With r²SCAN+rVV10, we obtain for (0001)-oriented wurtzite Al0.86B0.14N between short-circuited tantalum-terminated TaN(111) electrodes (8 cation planes thick, ordered alloy with zigzag chains of the rarer cation, rock-salt TaN strained to fit the film, single domain, at the interface that the polarization points away from) (remark: not checked against measurements; an interface reacted) an areal density of contacts from the film's B to the electrode's Ta of 3.6 per nm², a shortest length of contacts from the film's B to the electrode's Ta of 2.89 Å and a mean length of contacts from the film's B to the electrode's Ta of 2.94 Å.